Simulation summary

Q: What does SevenNet-0 (machine-learned potential) give for Ge3 Ni3 Pt1 Si1 (space group Pm) (under uniaxial strain of -2.4% in the [001] direction)?
A: The strain energy Es is 1.666 meV per atom and the applied uniaxial stress (σ > 0 for tension) is -1.582 GPa.

Task: estimate the revTPSS result for B3 In1 P4 (space group P-43m) (remark: doubtful).
Answer: hardness (Vickers, empirical estimate) 10.97 GPa, longitudinal sound velocity vl (polycrystalline) 7.543 km/s, polycrystalline transverse sound velocity 4.370 km/s and elastic-constant Debye temperature TD 588.3 K